formula, symmetry, case, theory, density of states within about 0.4 eV of the Fermi energy [states/eV per atom]
Sr2Pt3InGe4, P-4m2, "neutral platinum monovacancy (V_Pt) (5-fold site), supercell size: 30 atoms", SCAN+rVV10, 0.406
Sc4IrCu2Al, R-3m, "zirconium at the scandium position (Zr_Sc) (next to 3 Al, 4 Cu, 1 Ir and 6 Sc), site fraction 1/16", DFT (r2SCAN), 0.575